{"formula": "SiO₂ on strained Si₀.₇₅Ge₀.₂₅(001), lattice-matched in-plane to Si", "case": "Si dangling bond (backed by two Si and one Ge, a model of the Pb1 centre) near the interface, 1.0 Å into the Si0.75Ge0.25 from interface 1, total charge 0, reaction: Si• + H2S → Si-SH + H", "xc": "HISS", "remark": "one path at one site in one model; the bonds that change differ from those named; an end point may not be fully relaxed; not checked against measurements", "energy of the initial state relative to the neutral dangling bond alone and H2S in the gas [eV]": 0.28, "energy of the transition state relative to the neutral dangling bond alone and H2S in the gas [eV]": 1.95, "energy of the final state relative to the neutral dangling bond alone and H2S in the gas [eV]": 1.76}
{"formula": "Si-centred dangling bond with C₃ back-bonds near the nitrogen-incorporated SiO₂/4H-SiC polar-face interfaces", "case": "0.7 Å into the 4H-SiC from interface 1, the Si face, (0001), of 4H-SiC against nitrided SiO2, total charge 0, reaction: Si• + H2S → Si-SH + H", "xc": "HSE06", "remark": "one path at one site in one model; the bonds that change differ from those named; not checked against measurements", "energy of the initial state relative to the neutral dangling bond alone and H2S in the gas [eV]": 0.93, "energy of the transition state relative to the neutral dangling bond alone and H2S in the gas [eV]": 1.17}